Simulation summary

DFT (r2SCAN) run on BaPdSeS (P21/m) finished: bulk modulus = 40 GPa
DFT (r2SCAN) run on VMnCoSi (F-43m, No. 216), vanadium-site Nb (Nb_V), 1 in 8 (remark: doubtful) finished: substitution energy = 0.71 eV
HSE06+D3(BJ) run on VSn2NbS8 (P2/m), Cl substituting for S (site 2 of 4), 1 in 16 finished: density of states within about 0.4 eV of the Fermi level = 0.006 states/eV per atom, net spin moment of the cell = 5 μB, largest spin moment on one atom = 1.789 μB
TASK run on ZnPS3, Zn-site Cd (Cd_Zn) in a sheet, 1 in 6 finished: ionization energy = 6.64 eV
DFT (r2SCAN) run on Fe2P-type Pd2Ge, Pd-site Al (Al_Pd) (4-fold site), 16.7% Al finished: density of states within about 0.4 eV of the Fermi level = 0.405 states/eV per atom
DFT (PBEsol) run on In4AlN5 (R3m), O substituting for N (site 5 of 5), 1 in 15 (remark: doubtful) finished: substitution energy = -2.35 eV
DFT (r2SCAN) run on ordered TiTa0.25Nb0.75C2 (C2/m, No. 12), neutral vacancy on the Nb sublattice (V_Nb) (site 1 of 2), 48-atom cell finished: mean outward shift of the defect site's first shell of neighbours = 0.063 Å, largest shift of a host atom = 0.087 Å
DFT (r2SCAN) run on Ag2HgI4 (I-42m), (101) surface, 22.6 Å film finished: electron affinity = 4.40 eV
DFT (r2SCAN) run on YH2Cl (P6/mmm), (11-20) surface, 3.8 Å film finished: distance between the film's outermost nuclei = 2.235 Å, shortest distance between two atoms = 2.091 Å
vdW-DF-cx run on MgYLuNi9 (R3m) finished: density of states within about 0.4 eV of the Fermi level = 1.078 states/eV per atom, largest spin moment on one atom = 0.004 μB
DFT (PBEsol) run on V3GaC (Cmcm), Si substituting for C, 1 in 6 finished: substitution energy = 3.45 eV
DFT (PBEsol) run on MnIr7 (I4/mmm, No. 139), neutral vacancy on the Ir sublattice (V_Ir) (site 3 of 3), 32-atom cell, Ir-rich finished: defect formation energy = 2.10 eV
SOGGA11 run on InGa6P3As4 (R3m, No. 160), neutral vacancy on the Ga sublattice (V_Ga) (site 3 of 6), 42-atom cell, from the pure elements (remark: doubtful: it includes the strain energy of another functional's geometry) finished: defect formation energy = 3.30 eV
DFT (PBEsol) run on TiNbSi4 (C2/m, No. 12) finished: energy of formation = -0.59 eV/atom
DFT (PBEsol) run on platinum(IV) sulfide (PtS2) (Fd-3m, No. 227), (001) facet, 12.5 Å film finished: electron affinity = 5.42 eV
MACE-MPA-0 (machine-learned potential) run on Cu6InSn (P-6m2) (remark: without LO-TO splitting) finished: top optical phonon = 196 cm-1
DFT (r2SCAN) run on juangodoyite Na2CuC2O6 (P2_1/c, No. 14), Na-site Ag (Ag_Na), 1 in 8 (remark: doubtful: it includes the strain energy of another functional's geometry) finished: substitution energy = 3.41 eV
DFT (PBEsol) run on Ag4CuIn (11-20) surface (P3m1, No. 156), 4.4 Å film (remark: doubtful) finished: work function = 4.51 eV
vdW-DF3-opt1 run on Pt3Se4 (R-3m, No. 166), Se-site Cl (Cl_Se) (site 2 of 2), 1 in 16 finished: substitution energy = 0.00 eV
N12 run on ordered W1.5Mo0.5CuAl5 (P4/mmm, No. 123), neutral interstitial C atom (C_i), 32-atom cell finished: density of states within about 0.4 eV of the Fermi level = 0.252 states/eV per atom
DFT (PBEsol) run on K3InBr4 (I4/mmm, No. 139), neutral vacancy on the In sublattice (V_In), 32-atom cell, from the pure elements finished: defect formation energy = 0.61 eV
DFT (r2SCAN) run on ordered CdGeP1.5As0.5 (C2, No. 5) finished: bulk modulus = 71 GPa
r2SCAN+D4 run on antimony selenoiodide (SbSeI) (P2_1/c, No. 14), I-site S (S_I), 1 in 12 (remark: doubtful: it includes the strain energy of another functional's geometry) finished: substitution energy = 1.50 eV
PET-OMat-S (machine-learned potential) run on SrCa2NSb (P4/mmm, No. 123) finished: bulk modulus = 52 GPa
PBEsol+D3(BJ)+U run on ordered Cs1.5Rb0.5CuAs (Pm, No. 6), Rb-site Ba (Ba_Rb), 1 in 4 (remark: doubtful) finished: net spin moment of the cell = 0.015 μB, largest spin moment on one atom = 0.001 μB
DFT (PBEsol) run on BaZnGe3 (100) surface (I4mm, No. 107), 9.4 Å film finished: work function = 3.61 eV
AM05 run on Mg2Cd2S3Se (P4/mmm) finished: volume = 19.8 Å³/atom
HSEsol run on CrPd4 (001) surface (I4/m, No. 87), 3.9 Å film (remark: not the ground state) finished: calculated band gap = 0.00 eV
DFT (r2SCAN) run on WIrRh2 (Amm2, No. 38) finished: density of states within about 0.4 eV of the Fermi level = 0.647 states/eV per atom
WC run on K3Ta2NbO9 (Cmmm, No. 65), neutral vacancy on the Ta sublattice (V_Ta), 30-atom cell finished: net spin moment of the cell = 5 μB, largest spin moment on one atom = 0.979 μB
DFT (r2SCAN) run on zinc-blende ZnS, S-site Bi (Bi_S), 1 in 16 finished: substitution energy = 4.23 eV
DFT (r2SCAN) run on Li3CuCl4 (R3m), Br substituting for Cl (site 4 of 4), 1 in 16 finished: lattice constant a = 3.859 Å, lattice constant c = 37.70 Å, mean distance from the doped site to its 4 nearest neighbours = 2.461 Å, change in volume per atom = 1.160 %